Computed values

r²SCAN run on Al12 W1 (#204) finished: mass per unit volume = 3.93 g cm⁻³, formation energy with respect to competing phases = 17 meV per atom, energy of cohesion = 3.99 eV per atom, density of states at the Fermi level = 0.27 per eV per atom; vs lab value: density 3.88 g/cm³ (cubic)
r²SCAN run on Fe1 Ge2 La1 Mn1 (#119) finished: mass per unit volume = 6.93 g cm⁻³, formation energy with respect to competing phases = 37 meV per atom, energy of cohesion = 4.45 eV per atom, density of states at the Fermi level = 0.20 per eV per atom